| Formula | Case | Theory | Remark | Result |
|---|---|---|---|---|
| gas-phase reaction [TiF4]2 → 2 TiF4 | - | PBE0-D3(BJ) | not checked against measurements | Δ_dissH(298 K) 23.9 kJ/mol; molar reaction entropy Δ_rS_m at 298 K and 1 bar 146 J/(mol K) |
| the gas-phase dissociative electron attachment e⁻ + AlMe(NEt2) → Al(NEt2) + CH3⁻ | - | PBE0-D3(BJ)//ωB97X-D3(BJ) | not checked against measurements | thermochemical onset at 0 K 1.81 eV |
| the gas-phase protolysis Ni(CH2CHCH2)Cp + HCOOH → Ni(HCOO)Cp + CH3CHCH2 | - | ωB97X-D3(BJ) | - | reaction entropy change ΔS at 298 K and a pressure of 1 bar 42.2 J/(mol K); zero-point energy correction to the reaction enthalpy -5.0 kJ/mol |
| free-standing hexagonal BN monolayer with one B atom replaced by N | - | r²SCAN+rVV10 + spin-orbit coupling | such values missed their lab check | (+/0) charge transition level above the VBM 0.77 eV; (+1/0) charge transition level relative to the vacuum level -5.27 eV; acceptor ionization energy (0/−) 5.00 eV; (0/-1) charge transition level relative to the vacuum level -1.04 eV |
| gaseous SiH2Br | name: bromosilyl radical | PBE0-D3(BJ)//ωB97X-D3(BJ) | - | first adiabatic ionization energy 7.88 eV |
| O on Se's site in free-standing monolayer GeSe (puckered) | - | rev-vdW-DF2 | not checked against measurements | formation energy of the neutral defect relative to gas-phase O2 and solid Se -1.47 eV |
| Si36N22C28H54 model of a-SiCN:H at 39 at% H | reaction Si-H + HCl → Si-Cl + H2 of one molecule with one Si-H bond, r(Si–H) = 1.49 Å, one bond selected for low ETS, attacked Si CN = 1 (H) + 1 (N) + 2 (C), leaving H CN = 1 (Si) | r²SCAN+rVV10 | this method missed its lab check on reaction energies; the glass is a bond-switching model | free energy change of the reaction at 25 °C with the by-product evolved as gas and every gaseous species at 1 bar -1.13 eV; free energy change of the reaction at 400 °C with the by-product evolved as gas and every gaseous species at 1 bar -1.05 eV; free energy change of the reaction at 900 °C with the by-product evolved as gas and every gaseous species at 1 bar -0.97 eV |
| interstitial hydrogen in amorphous indium gallium zinc oxide (In:Ga:Zn = 2:2:1) | charge -1, H bonded to an O whose neighbours are Ga at 2.01 Å, In at 2.21 Å, In at 2.46 Å, next O at 2.1 Å from the H | DFT-r2SCAN | a learned potential made the glass; this method's wavenumbers just missed their lab check | ν_O-H (harmonic) 3613 cm-1; O–H bond length 0.971 angstrom; Bader charge of H 0.60 e |